Simulation summary

1. Pb2HfSnO6 [C2/m]: LAK calculated bandgap 3.05 eV
2. WSeTe, nanosheet: rev-vdW-DF2 conduction-band effective mass 0.38 m_0
3. Ta₄NbVN₆ [P6̄, #174], at 7.5 GPa: PET-OMAD-S (machine-learned potential) V/N 10.6 Å³ per atom
4. In₄N₃As [P3m1, #156]: r²SCAN+rVV10 (remark: doubtful: it includes the strain energy of another functional's geometry) formation enthalpy -0.06 eV/atom